Simulation summary

Q: What does r2SCAN ΔSCF on r2SCAN+rVV10 geometries give for a C atom (in C6H18N3Si; bonded to 3 H and N; 4.7 Å above the adsorbate-free surface's top heavy atom; one of 5 alike) of reacted SiH(NMe2)3 (split into C6H18N3Si (on Pd) and H (on Pd)) on clean Pd(111) (adsorbate coverage of 0.95 per nm²) (remark: not checked against measurements; other products may be lower; the hole is probably overscreened in this small cell; a charge-transfer final state, so the main line may lie higher)?
A: The C 1s CLS (ref.: C bonded to 3 H and N in SiH(NMe2)3 gas, WF of adsorbate-free surface added) is 0.25 eV and the final-state (screening) part of the C 1s shift (relative to C bonded to 3 H and N in gaseous SiH(NMe2)3, after adding the adsorbate-free surface's work function) is -1.56 eV.

Task: estimate the PBEsol ΔSCF on r2SCAN+rVV10 geometries result for a C atom (in CH3Cl2Si; bonded to 3 H and Si) of reacted SiMeCl3 (split into CH3Cl2Si (on Hf and O) and Cl (on Hf)) on hydroxyl-covered monoclinic HfO2(-111) with OH densities of 2.3 nm⁻² (terminal) and 2.3 nm⁻² (bridging) (adsorbate coverage of 0.76 per nm²) (remark: not checked against measurements; other products may be lower).
Answer: core-level C 1s binding-energy shift (relative to C bonded to 3 H and Si in gaseous SiMeCl3) -1.36 eV

Q: What does HSE06 ΔSCF on r2SCAN+rVV10 geometries give for a C atom (in C3H8N; bonded to 2 H, N and C; one of 2 alike) of reacted Hf(NEtMe)4 (split into C6H16HfN2 (on O and Si) and 2 × C3H8N (on Si)) on dehydrated amorphous SiO2 with strained, exposed Si sites and 1.4 free OH/nm² (adsorbate coverage of 0.69 per nm²) (remark: not checked against measurements; one small patch, and a learned potential made the glass; the surface is metastable, as it has a lower form; other products may be lower)?
A: The XPS chemical shift of C 1s vs. C bonded to 2 H, N and C in Hf(NEtMe)4(g) is 0.29 eV.

Q: What does HSE06 ΔSCF on r2SCAN+rVV10 geometries give for a C atom (in C5HF6O2; bonded to H and 2 C) of reacted hexafluoroacetylacetone (enol) (split into C5HF6O2 (on Cu) and H (on O)) on pristine Cu2O (111) facet (adsorbate coverage of 0.81 per nm²) (remark: not checked against measurements; another termination may be more stable; the surface is metastable, as it has a lower form; includes a rearrangement of the slab; other products may be lower; less sure, as electrons probably drifted into a level that the hole pulls down)?
A: The C 1s core-electron binding energy shift (ΔCEBE) relative to C bonded to H and 2 C in the free Hhfac molecule is -1.87 eV.

Task: estimate the PBEsol ΔSCF on r2SCAN+rVV10 geometries result for a C atom (bonded to O, and to Ge of the surface) of intact adsorbed CO on unpassivated germanium (100) in the p(2×2) tilted-dimer structure (adsorbate coverage of 0.78 per nm²) (remark: not checked against measurements; less sure, as electrons probably drifted into a level that the hole pulls down).
Answer: C 1s binding energy minus that of C bonded to O in gaseous CO -4.99 eV

Q: What does PBEsol ΔSCF on HSE06 geometries give for a C atom (bonded to 3 Si at 1.78 to 1.79 Å; 2.1 Å from the defect's centre; 3.5 Å into the 4H-SiC from the interface) at a Si vacancy (charge -3; spin moment 1 μB; 5.3 Å into the 4H-SiC from the interface) in a stack of SiO2/4H-SiC(11-20) interface (remark: atoms' shifts narrowly missed their lab check; one small model of the interface; the mean of any spin-split line)?
A: The C 1s CLS vs. the mean BE inside defect-free 4H-SiC is -2.74 eV.

Task: estimate the r2SCAN ΔSCF on r2SCAN+rVV10 geometries result for a C atom (in CH3; bonded to 3 H, and to 3 Cu of the surface) of the adsorbed product of the step InMe3 → InMe2* + Me* on bare Cu(111) (coverage 1.14 per nm²) (remark: not checked against measurements; the product may have lower forms).
Answer: EB(C 1s) + Φ(adsorbate-free surface) − EB(C 1s, C bonded to 3 H and In in gas-phase InMe3) -0.91 eV, initial-state part of the C 1s shift (relative to C bonded to 3 H and In in gaseous InMe3, after adding the adsorbate-free surface's work function) 1.89 eV and final-state (screening) part of the C 1s shift (relative to C bonded to 3 H and In in gaseous InMe3, after adding the adsorbate-free surface's work function) -2.80 eV

Task: estimate the PBEsol ΔSCF on r2SCAN+rVV10 geometries result for a C atom (in C3H9Si; bonded to 3 H and Si; one of 3 alike) of reacted SiHMe3 (split into C3H10OSi (with OH from the slab, with no bond to the surface) and H (on Si)) on dimer-reconstructed Si0.5Ge0.5(100) bearing OH on Si and H on Ge in all dimers, in an alternating left-right pattern along the row (adsorbate coverage of 0.82 per nm²) (remark: not checked against measurements; one random arrangement of the alloy; other products may be lower).
Answer: core-level C 1s binding-energy shift (relative to C bonded to 3 H and Si in gaseous SiHMe3) -1.28 eV

Task: estimate the PBEsol ΔSCF on r2SCAN+rVV10 geometries result for a C atom (in C2H6Al; bonded to 3 H and Al; one of 2 alike) of the adsorbed product of the step AlMe3 → AlMe2* + Me* on clean Al(111) (adsorbate coverage of 0.91 per nm²) (remark: not checked against measurements; the product may have lower forms).
Answer: ΔBE(C 1s) vs. C bonded to 3 H and Al in AlMe3(g) (adsorbate-free surface work function added) -2.01 eV

Q: What does r2SCAN ΔSCF on r2SCAN+rVV10 geometries give for a C atom (in CH3Al; bonded to 3 H and Al, and to Ti of the surface) of the adsorbed product of the step AlMe2* → AlMe* + Me* (earlier: AlMe3 monomer dissociates at its bond to Me) on pristine TiN (100) facet (adsorbate coverage of 0.86 per nm²) (remark: not checked against measurements; the program warned about the relaxation's electronic state; the product may have lower forms)?
A: The ΔBE(C 1s) vs. C bonded to 3 H and Al in AlMe3(g) (adsorbate-free surface work function added) is -2.80 eV, the initial-state part of the C 1s shift (relative to C bonded to 3 H and Al in gaseous AlMe3, after adding the adsorbate-free surface's work function) is -0.10 eV and the final-state (screening) part of the C 1s shift (relative to C bonded to 3 H and Al in gaseous AlMe3, after adding the adsorbate-free surface's work function) is -2.70 eV.

Task: estimate the PBEsol ΔSCF on r2SCAN+rVV10 geometries result for a C atom (bonded to 3 H and Al) of intact adsorbed AlMeCl2 on Ir(111), with a quarter layer of O in fcc hollows (2×2) (coverage 0.98 per nm²) (remark: not checked against measurements; at best metastable, as a reacted form is lower).
Answer: core-level C 1s binding-energy shift (relative to C bonded to 3 H and Al in gaseous AlMeCl2, after adding the adsorbate-free surface's work function) -1.86 eV

Task: estimate the r2SCAN ΔSCF on r2SCAN+rVV10 geometries result for a C atom (bonded to 3 H and C; one of 3 alike) of intact adsorbed tBuNH2 on unpassivated silicon (100) in the p(2×2) tilted-dimer structure (adsorbate coverage of 0.85 per nm²) (remark: not checked against measurements).
Answer: core-level C 1s binding-energy shift (relative to C bonded to 3 H and C in gaseous tBuNH2) -0.10 eV

Q: What does RPBE ΔSCF on r2SCAN+rVV10 geometries give for a C atom (bonded to 2 H, C and Ga; C-C 1.53 Å, C-Ga 2.05 Å; one of 2 alike) of intact adsorbed GaEt3 on clean Co(0001) (adsorbate coverage of 1.19 per nm²) (remark: not checked against measurements; at best metastable, as a reacted form is lower)?
A: The core-level C 1s binding-energy shift (relative to C bonded to 2 H, C and Ga in gaseous GaEt3, after adding the adsorbate-free surface's work function) is -1.45 eV.

Task: estimate the r2SCAN ΔSCF on r2SCAN+rVV10 geometries result for a C atom (in C12H9Co2O6; bonded to C and 2 Co, and to Pt of the surface) of reacted dicobalt hexacarbonyl tert-butylacetylene (split into C12H9Co2O6 (on Pt) and H (on Pt)) on bare Pt(111) (coverage 0.94 per nm²) (remark: not checked against measurements; other products may be lower).
Answer: core-level C 1s binding-energy shift (relative to C bonded to H, C and 2 Co in gaseous CCTBA, after adding the adsorbate-free surface's work function) -1.09 eV, initial-state part of the C 1s shift (relative to C bonded to H, C and 2 Co in gaseous CCTBA, after adding the adsorbate-free surface's work function) 1.60 eV and final-state (screening) part of the C 1s shift (relative to C bonded to H, C and 2 Co in gaseous CCTBA, after adding the adsorbate-free surface's work function) -2.69 eV

Task: estimate the r2SCAN ΔSCF on r2SCAN+rVV10 geometries result for a C atom (in C2H3O2, which has no bond to the surface; bonded to 3 H and C) of reacted acetic acid (split into C2H3O2 (with no bond to the surface) and H (on N)) on NH2-terminated GaN(0001) with NH3 replacing NH2 on one in four of the top Ga atoms (adsorbate coverage of 0.95 per nm²) (remark: not checked against measurements; the slab has an unscreened polarization field; other products may be lower).
Answer: C 1s binding energy shift relative to C bonded to 3 H and C in gas-phase AcOH -2.71 eV, initial-state C 1s binding energy shift with respect to C bound to 3 H and another C in gaseous AcOH -1.58 eV and relaxation contribution to the C 1s chemical shift, referenced to carbon bonded to 3 H and one C in the free AcOH molecule -1.13 eV

Task: estimate the PBEsol ΔSCF on r2SCAN geometries result for a substitutional Mo atom in diamond (C) (charge +2, atom: C with 3 C at 1.47 to 1.62 Å and 1 Mo at 1.81 Å, 1.8 Å from the defect) (remark: such values missed their lab check; one k-point can split like atoms by about 0.3 eV).
Answer: ΔEB(C 1s) relative to the perfect crystal 1.11 eV